First-principles data

NbPt2Ge (Pmma) / r2SCAN / number of electrons in occupied 5d states per Pt atom 8.9 / centre of gravity of the occupied Pt 5d states with respect to the Fermi energy -3.98 eV / number of electrons in occupied 4d states per Nb atom 4.2 / centre of gravity of the occupied Nb 4d states with respect to the Fermi energy -3.12 eV / number of electrons in occupied 4s states per Ge atom 1.4 / centre of gravity of the occupied Ge 4s states with respect to the Fermi energy -9.10 eV
Ga3IrY2 (Cm) / r2SCAN / number of electrons in occupied 4d states per Y atom 2.0 / centre of gravity of the occupied Y 4d states with respect to the Fermi energy -2.51 eV / number of electrons in occupied 5d states per Ir atom 8.1 / centre of gravity of the occupied Ir 5d states with respect to the Fermi energy -2.57 eV / number of electrons in occupied 4s states per Ga atom 1.1 / centre of gravity of the occupied Ga 4s states with respect to the Fermi energy -6.82 eV
Pb2Cu3O14N2Se2 (Cmc21) / r2SCAN+U+rVV10 / number of electrons in occupied 2p states per N atom 1.8 / occupied N 2p band center relative to the valence band maximum -8.31 eV / number of electrons in occupied 4p states per Se atom 2.1 / occupied Se 4p band center relative to the valence band maximum -5.30 eV / number of electrons in occupied 2p states per O atom 4.8 / occupied O 2p band center relative to the valence band maximum -3.43 eV
Sn6NiBa2 (P-3m1) / r2SCAN / number of electrons in occupied 5p states per Sn atom 2.8 / centre of gravity of the occupied Sn 5p states with respect to the Fermi energy -2.63 eV
Y5Ga2Sb (I4/mcm) / r2SCAN / number of electrons in occupied 4d states per Y atom 2.0 / centre of gravity of the occupied Y 4d states with respect to the Fermi energy -1.78 eV / number of electrons in occupied 4s states per Ga atom 1.2 / centre of gravity of the occupied Ga 4s states with respect to the Fermi energy -6.32 eV / number of electrons in occupied 4p states per Ga atom 2.5 / centre of gravity of the occupied Ga 4p states with respect to the Fermi energy -1.68 eV
VP4O12 (P21) / r2SCAN+U / number of electrons in occupied 3d states per V atom 2.9 / occupied V 3d band center relative to the valence band maximum -3.65 eV / number of electrons in occupied 3p states per P atom 1.1 / occupied P 3p band center relative to the valence band maximum -6.37 eV / number of electrons in occupied 2p states per O atom 4.9 / occupied O 2p band center relative to the valence band maximum -3.84 eV
BaCoIrAs2 (I-4m2) / r2SCAN / number of electrons in occupied 5p states per Ba atom 6.0 / centre of gravity of the occupied Ba 5p states with respect to the Fermi energy -14.14 eV / number of electrons in occupied 3d states per Co atom 7.9 / centre of gravity of the occupied Co 3d states with respect to the Fermi energy -2.11 eV / number of electrons in occupied 5d states per Ir atom 8.1 / centre of gravity of the occupied Ir 5d states with respect to the Fermi energy -3.41 eV
C11H15N3O6S (P21) / r2SCAN+rVV10 / number of electrons in occupied 2p states per C atom 2.6 / occupied C 2p band center relative to the valence band maximum -5.69 eV / number of electrons in occupied 1s states per H atom 0.6 / occupied H 1s band center relative to the valence band maximum -5.91 eV / number of electrons in occupied 2p states per O atom 4.7 / occupied O 2p band center relative to the valence band maximum -3.51 eV
Zr6ON5 (C2/m) / r2SCAN / number of electrons in occupied 4d states per Zr atom 2.5 / centre of gravity of the occupied Zr 4d states with respect to the Fermi energy -4.22 eV / number of electrons in occupied 2p states per O atom 5.0 / centre of gravity of the occupied O 2p states with respect to the Fermi energy -7.01 eV / number of electrons in occupied 2p states per N atom 4.1 / centre of gravity of the occupied N 2p states with respect to the Fermi energy -5.53 eV
Ir15Co4Fe (P4/mmm) / r2SCAN / number of electrons in occupied 3d states per Fe atom 6.5 / centre of gravity of the occupied Fe 3d states with respect to the Fermi energy -3.65 eV / number of electrons in occupied 3d states per Co atom 7.6 / centre of gravity of the occupied Co 3d states with respect to the Fermi energy -2.90 eV / number of electrons in occupied 5d states per Ir atom 7.9 / centre of gravity of the occupied Ir 5d states with respect to the Fermi energy -3.63 eV
C15H13N5O2 (Pc) / r2SCAN+rVV10 / number of electrons in occupied 2p states per N atom 3.3 / occupied N 2p band center relative to the valence band maximum -5.46 eV
NiCo2Te6 (P-31m) / r2SCAN+rVV10 / number of electrons in occupied 3d states per Ni atom 8.8 / centre of gravity of the occupied Ni 3d states with respect to the Fermi energy -2.51 eV / number of electrons in occupied 3d states per Co atom 8.0 / centre of gravity of the occupied Co 3d states with respect to the Fermi energy -1.71 eV / number of electrons in occupied 5s states per Te atom 1.9 / centre of gravity of the occupied Te 5s states with respect to the Fermi energy -11.63 eV
WCaF5 (P21/c) / r2SCAN+U / number of electrons in occupied 5d states per W atom 3.8 / occupied W 5d band center relative to the valence band maximum -2.66 eV / number of electrons in occupied 2p states per F atom 5.7 / occupied F 2p band center relative to the valence band maximum -5.24 eV
Co4RuAl5 (P4/mmm) / r2SCAN / number of electrons in occupied 3d states per Co atom 8.1 / centre of gravity of the occupied Co 3d states with respect to the Fermi energy -1.89 eV / number of electrons in occupied 4d states per Ru atom 7.7 / centre of gravity of the occupied Ru 4d states with respect to the Fermi energy -2.32 eV / number of electrons in occupied 3p states per Al atom 2.2 / centre of gravity of the occupied Al 3p states with respect to the Fermi energy -4.20 eV
C15H17NO3 (P21) / r2SCAN+rVV10 / number of electrons in occupied 2p states per N atom 3.3 / occupied N 2p band center relative to the valence band maximum -4.83 eV
GeNbTe6 (C2/m) / r2SCAN+rVV10 / number of electrons in occupied 4s states per Ge atom 1.6 / centre of gravity of the occupied Ge 4s states with respect to the Fermi energy -8.60 eV / number of electrons in occupied 4p states per Ge atom 2.4 / number of electrons in occupied 4d states per Nb atom 4.3 / centre of gravity of the occupied Nb 4d states with respect to the Fermi energy -3.11 eV / number of electrons in occupied 5s states per Te atom 1.9
GaCu2GdSr2O7 (Ima2) / r2SCAN+U / number of electrons in occupied 4s states per Ga atom 0.5 / occupied Ga 4s band center relative to the valence band maximum -5.60 eV / number of electrons in occupied 4p states per Ga atom 0.8 / occupied Ga 4p band center relative to the valence band maximum -3.23 eV / number of electrons in occupied 2p states per O atom 5.1 / occupied O 2p band center relative to the valence band maximum -2.44 eV
TaNiB (Pnma) / r2SCAN / number of electrons in occupied 5d states per Ta atom 4.0 / centre of gravity of the occupied Ta 5d states with respect to the Fermi energy -3.32 eV / number of electrons in occupied 3d states per Ni atom 8.7 / centre of gravity of the occupied Ni 3d states with respect to the Fermi energy -2.83 eV / number of electrons in occupied 2p states per B atom 2.8 / centre of gravity of the occupied B 2p states with respect to the Fermi energy -3.95 eV
CoErC (P42/mmc) / r2SCAN / number of electrons in occupied 5d states per Er atom 2.1 / number of electrons in occupied 3d states per Co atom 7.6 / centre of gravity of the occupied Co 3d states with respect to the Fermi energy -2.55 eV / number of electrons in occupied 2p states per C atom 3.4 / centre of gravity of the occupied C 2p states with respect to the Fermi energy -3.45 eV
ScLiBr4 (P2/m) / r2SCAN+rVV10 / number of electrons in occupied 3d states per Sc atom 1.5 / number of electrons in occupied 4p states per Br atom 5.5 / occupied Br 4p band center relative to the valence band maximum -1.64 eV
AlPd3La2 (P63/mmc) / r2SCAN / number of electrons in occupied 5d states per La atom 2.2 / centre of gravity of the occupied La 5d states with respect to the Fermi energy -2.40 eV / number of electrons in occupied 4f states per La atom 0.2 / centre of gravity of the occupied La 4f states with respect to the Fermi energy -1.92 eV / number of electrons in occupied 4d states per Pd atom 9.2 / centre of gravity of the occupied Pd 4d states with respect to the Fermi energy -3.40 eV
C7H4Cl2N4 (P21/c) / r2SCAN+rVV10 / number of electrons in occupied 3p states per Cl atom 5.0 / occupied Cl 3p band center relative to the valence band maximum -2.84 eV
Ag5Ca6Si (Cmmm) / r2SCAN / number of electrons in occupied 4d states per Ag atom 9.9 / centre of gravity of the occupied Ag 4d states with respect to the Fermi energy -5.01 eV / number of electrons in occupied 3p states per Si atom 4.2 / centre of gravity of the occupied Si 3p states with respect to the Fermi energy -1.51 eV
NbTiSi (P-62m) / r2SCAN / number of electrons in occupied 3d states per Ti atom 2.9 / centre of gravity of the occupied Ti 3d states with respect to the Fermi energy -2.13 eV / number of electrons in occupied 4d states per Nb atom 4.4 / centre of gravity of the occupied Nb 4d states with respect to the Fermi energy -2.37 eV / number of electrons in occupied 3p states per Si atom 3.0 / centre of gravity of the occupied Si 3p states with respect to the Fermi energy -3.53 eV